Computed values

PBEsol+DMFT gives CoGaAl (P42/mmc) (+2% uniaxial strain along [001]) a highest long-lived on-site d-electron moment in the paramagnetic (PM) phase of 0.118 μB, a max. instantaneous d moment of 1.345 μB and a quasiparticle mass enhancement factor m*/m_b of 1.232. HSE06 gives CaRuO4 (I41/amd) an average volume per atom of 14.9 Å³/atom. HSE06 gives B₆NP₅ (Pmm2) (+1.5% (001) biaxial strain) a cell parameter a of 3.150 angstrom, a lattice parameter b of 9.461 angstrom, a lattice parameter c of 4.339 angstrom, a density of 3.002 g/cc, a mean nearest-neighbor separation of 1.841 angstrom and a distance from boron to the closest atom in its first coordination shell of 1.606 angstrom. PBEsol predicts that Au2AgIn (I4/mmm) has a bulk modulus B_0 of 128 GPa.